spinel Ga₂MgO₄ (Fd3̄m, no. 227) was studied in r²SCAN, where its ρ_calc equals 5.20 g/cm³, its E_hull (compound itself excluded from the hull) equals 21 meV per atom and its cohesion energy equals 5.03 eV/atom. Measurements on it find a density of 5.298 g/cm³ (spinel, X-ray density). cubic YNaRb₂I₆ (Fm3̄m, no. 225) was studied in r2SCAN+rVV10, where its ρ_calc equals 3.95 g/cm³, its E_hull (compound itself excluded from the hull) equals 48 meV per atom and its cohesion energy equals 3.19 eV/atom. Within HSE06, tetragonal MoPd₂₃Sr₈O₃₂ (I4̄m2, no. 119) is found to have a ρ_calc of 7.86 g/cm³ and an E_hull (compound itself excluded from the hull) of 78 meV per atom. Within r²SCAN, HfCuGe (I4/mmm) is found to have a ρ_calc of 10.96 g/cm³, an E_hull (compound itself excluded from the hull) of -54 meV per atom, a cohesion energy of 5.26 eV/atom and a DOS at EF of 0.24 per eV per atom. orthorhombic ZnSiN₂ (Pna2₁, no. 33) was studied in r²SCAN, where its ρ_calc equals 4.91 g/cm³, its E_hull (compound itself excluded from the hull) equals -206 meV per atom and its cohesion energy equals 4.90 eV/atom. MgTi3N4 (Cmmm) was studied in r²SCAN, where its ρ_calc equals 4.88 g/cm³, its E_hull (compound itself excluded from the hull) equals -2 meV per atom, its cohesion energy equals 6.13 eV/atom and its DOS at EF equals 0.31 per eV per atom. Within r²SCAN, orthorhombic ZnNi₃Ho₄ (Pmm2, no. 25) is found to have a ρ_calc of 9.35 g/cm³, an E_hull (compound itself excluded from the hull) of 11 meV per atom and a DOS at EF of 0.60 per eV per atom. AgCo2Te4 (Fd-3m) was studied in r²SCAN, where its ρ_calc equals 7.42 g/cm³, its E_hull (compound itself excluded from the hull) equals 10 meV per atom, its cohesion energy equals 3.19 eV/atom and its DOS at EF equals 0.35 per eV per atom.